Simulation summary

* Ru(0001) surface with a 1/4 ML p(2×2) oxygen adlayer in hcp hollow sites, C atom (bonded to 3 H and Si; C-Si 1.86 Å; one of 4 alike) of intact adsorbed SiMe3(NHSiMe3), areal coverage of 0.99 per square nanometer: r2SCAN ΔSCF on r2SCAN+rVV10 geometries (remark: not checked against measurements; the hole is probably overscreened in this small cell) core-level C 1s binding-energy shift (relative to C bonded to 3 H and Si in gaseous SiMe3(NHSiMe3), after adding the adsorbate-free surface's work function) -0.29 eV